A neutral vacant Tl site (6-fold site) in Fr₂Tl₃I₅ (C2/m, No. 12) (relative to the pure elements, supercell of 30 atoms) was studied in r2SCAN, where its ΔEf equals 2.18 eV.
Within r2SCAN, a neutral C interstitial in Fe3Al4 (C2/m) (42-atom cell) is found to have a DOS near EF (about ±0.4 eV) of 0.405 states/eV per atom, a near-EF spin polarization of -32.03 %, a total spin magnetic moment of the cell of 33.9 μB and a maximum site-projected spin moment of 2.335 μB.
Within rev-vdW-DF2, the Zr₄PtGa (100) surface (I422, No. 97) (13.3 Å thin film) is found to have a workfunction of 3.50 eV.
Within HSE06, Cl substituting for N in gamma-Ge3N4 (Fd-3m) (12.5% Cl) is found to have a calculated largest spacing between adjacent energy levels near the Fermi level of 0.404 eV and a calculated energy of the lowest unoccupied state relative to the highest occupied state of 0.404 eV.
Within r2SCAN-L, neutral interstitial C in Ni₇Si (Fm3̄m, No. 225) (32-atom simulation cell) (remark: doubtful) is found to have a total spin magnetic moment of the cell of 8.94 μB.
Ti₃MoCo₂ (P4/mmm, No. 123) was studied in r2SCAN, where its cell length a equals 3.040 angstrom, its lattice parameter c equals 8.986 angstrom, its calculated density equals 7.145 g/cm^3, its mean nearest-neighbour distance equals 2.604 angstrom and its shortest nearest-neighbor distance equals 2.558 angstrom.
Within r2SCAN, a (101) film of NbPd (roughly 9 Å in thickness, a {111} face of the cubic parent, outermost niobium substituted with tantalum) is found to have a DOS near EF (about ±0.2 eV) of 0.888 states/eV per atom.
Within PBEsol, Rb₂WF₄Cl₂ (C2/m, No. 12) (remark: without LO-TO splitting) is found to have a highest Γ-point phonon frequency of 595 cm⁻¹.
Within r2SCAN, Ta₂MoW₂CrN₆ (C2/m, No. 12) is found to have a volume per atom of 10.0 Å³/atom.
A Ca dopant on a Sr site (site 2 of 2) in α-SrSiO₃ (C2/c, No. 15) (1 out of 6) was studied in HSE06, where its substitution energy E_sub equals 0.17 eV.
the CsNaTe (100) surface (P4/nmm, No. 129) (7.9 Å thin film) was studied in r2SCAN+D4, where its EA equals 1.85 eV.
A Si dopant on an Al site in Ni₅Al₂Ge (C2/m, No. 12) (1 out of 8) was studied in HLE17 (remark: doubtful: the average over energy may be far from the value at the Fermi level itself, and can even change the other way), where its DOS near EF (about ±0.4 eV) equals 0.487 states/eV per atom.
Within r2SCAN-L, ordered AlAs₀.₁P₀.₇Sb₀.₂ (Pm, No. 6) (remark: doubtful: it includes the strain energy of another functional's geometry) is found to have an enthalpy of formation of -0.28 eV per atom.
A neutral vacant Te site (next to 3 Hf) in HfPtTe₄ (P3̄m1, No. 164) (24-atom simulation cell) was studied in HSE06, where its DOS near EF (about ±0.4 eV) equals 0.211 states/eV per atom.
Within HSE06, a (100) film of SrPtAuSn2 (about 9 Å thick (on the ordered crystal's own axes), with Ge for the outermost Sn) is found to have a calculated VBM–CBM gap of 0.00 eV.
Within PBEsol, a neutral Ta vacancy (site 1 of 2) in MgZrTa2O8 (P2) (24-atom cell) is found to have a total spin magnetic moment of the cell of 5 μB and a maximum site-projected spin moment of 1.008 μB.
Within vdW-DF3-opt2, Ca₅ZnO₆ (C2/m, No. 12) is found to have a calculated VBM–CBM gap of 3.45 eV.
Within HSE06, the SrV₂O₆ (001) surface (C2/c, No. 15) (5.6 Å thin film) is found to have an ionisation energy of 9.21 eV.
Within r2SCAN, a neutral Pt-on-Mg antisite in MgHfPt2Bi2 (Fdd2) (24-atom cell) (remark: doubtful: the result may have an error that comes from the set-up or the analysis) is found to have a mean radial displacement of the defect's first coordination shell (positive outward) of -0.012 angstrom.
Hf₂Cr₃Mn (R3̄m, No. 166) was studied in HSE06, where its DOS near EF (about ±0.4 eV) equals 0.430 states/eV per atom.
A Fe dopant on an Al site in Pt₃Al (P4/mbm, No. 127) (1 out of 8) was studied in r2SCAN, where its DOS near EF (about ±0.4 eV) equals 0.532 states/eV per atom, its near-EF spin polarization equals -1.95 %, its total spin magnetic moment of the cell equals 4.982 μB and its maximum site-projected spin moment equals 3.648 μB.
Measurements on MgTiO3 (R-3) find a band gap of 3.7 eV (geikielite). geikielite (MgTiO3) (R-3) was studied in r2SCAN+D3(BJ)-ATM, where its calculated largest spacing between adjacent energy levels near the Fermi level equals 4.070 eV and its calculated energy of the lowest unoccupied state relative to the highest occupied state equals 4.070 eV.
the CoNiAs (101̄0) surface (P6̄2m, No. 189) (20.8 Å thin film) was studied in HSE06 (remark: doubtful: it includes the strain energy of another functional's geometry), where its surface energy per unit area equals 1.78 J/m².
Within DD-PBE0, a neutral vacant Te site (site 1 of 3) in ordered CdSe₀.₅Te₀.₅ (Pmm2, No. 25) (24-atom simulation cell) is found to have a calculated largest spacing between adjacent energy levels near the Fermi level of 1.360 eV and a calculated energy of the lowest unoccupied state relative to the highest occupied state of 1.360 eV.
the AlB₂ (101̄1) surface (P6/mmm, No. 191) (18.3 Å thin film) was studied in r2SCAN, where its calculated VBM–CBM gap equals 0.00 eV.
Within PBEsol, a neutral Al self-interstitial in RuAl₅ (I4/mcm, No. 140) (24-site supercell, μ_Ru at the Ru-rich limit) is found to have a ΔEf of 1.39 eV.
Within r2SCAN, ordered K₀.₅Na₀.₅CaBr₃ (R3, No. 146) is found to have a K0 of 23 GPa.
Within r2SCAN, Sn₄Ge₃Si₅ (Pmm2, No. 25) is found to have a cell length a of 4.116 angstrom, a unit cell dimension b of 4.151 angstrom and a lattice parameter c of 17.72 angstrom.
the BaAu₂InSn (110) surface (P4/nmm, No. 129) (7.3 Å thin film) was studied in r2SCAN, where its workfunction equals 3.57 eV.
AuSnSb2 (Cmmm) was studied in PBEsol, where its K0 equals 72 GPa.
Cd substituting for Zr in orthorhombic CaZrO3 (Pnma) (1 in 8) was studied in PBEsol (remark: doubtful: the moment doesn't fit the electron count, so bands are partly filled on this k-mesh), where its total spin magnetic moment of the cell equals 0.888 μB and its maximum site-projected spin moment equals 0.198 μB.
A neutral Sn vacancy in YNbSn (P4/nmm) (24-atom cell) was studied in r2SCAN, where its mean radial displacement of the defect's first coordination shell (positive outward) equals -0.058 angstrom and its maximum atomic displacement in the host lattice equals 0.109 angstrom.